Computed values

We ran WC on hexagonal InLaSi [P6₃/mmc, no. 194] and found that its density of states within about 0.2 eV of the Fermi level is 0.276 states/eV per atom.

We ran MACE-MPA-0 (machine-learned potential) on LiRhNiIn [F-43m] and found that its shear modulus (Hill average) is 27.94 GPa, its Young's modulus (Hill average) is 77.12 GPa, its elastic constant C11 is 119.0 GPa, its elastic constant C12 is 101.7 GPa, its elastic constant C44 is 57.83 GPa and its Poisson's ratio (Hill average) is 0.380.

When tetragonal SnTi₂Mg [P4/mmm, no. 123] is calculated with DFT-PBEsol, the density of states within about 0.2 eV of the Fermi level is 1.011 states/eV per atom, the mean Fermi velocity is 3.061 10⁵ m/s, the shear modulus (Hill average) is 58.44 GPa, the Young's modulus (Hill average) is 146.2 GPa, the elastic constant C11 is 143.7 GPa and the elastic constant C12 is 74.27 GPa.

When orthorhombic Zn₅Ag₃ [Cmmm, no. 65] is calculated with MACE-MPA-0 (machine-learned potential) (remark: doubtful: it relaxed to a cell whose proportions differ from the given one's by over 8%), the bulk modulus is 76 GPa.

When monoclinic CoInK₂O₄ [Cm, no. 8] is calculated with DFT-PBEsol (remark: doubtful), the hole mass (harmonic mean over directions) is 4.768 m_e.

When trigonal Sn₂NbSr₃O₉ [P3̄m1, no. 164] is calculated with DFT-r2SCAN, the density of states within about 0.4 eV of the Fermi level is 0.438 states/eV per atom.

When orthorhombic Ti₃TaCN [Imm2, no. 44] is calculated with DFT-r2SCAN, the volume is 13.2 Å³ per atom.

We ran DFT-PBEsol on trigonal Al₂Ga₃InP₆ [P3m1, no. 156] and found that its lowest optical phonon at the zone centre (negative if imaginary) is 42.97 cm⁻¹.